First-principles data

La4BiPSe2 (space group P2/m) / r2SCAN+rVV10 / spectral width of the hyperbolic regime: 0.00 eV / mean interband ε″ (800–2500 nm): 4.8
Sr2CuAu4Sn3 intermetallic (space group P-4m2) / r2SCAN meta-GGA / spectral width of the hyperbolic regime: 0.00 eV / mean interband ε″ (800–2500 nm): 25